DFT results

AlGa5N6 [Cm], neutral V_Ga (site 4 of 5), 24-atom simulation cell
functional: PBE
remark: doubtful
theoretical largest energy gap near the Fermi level: 0.942 eV

orthorhombic perovskite KNbO3, neutral V_O (5-fold site), 30-atom cell, μ_i = μ_i(pure element)
functional: PBEsol
remark: doubtful: it includes the strain energy of another functional's geometry
energy of formation: 5.49 eV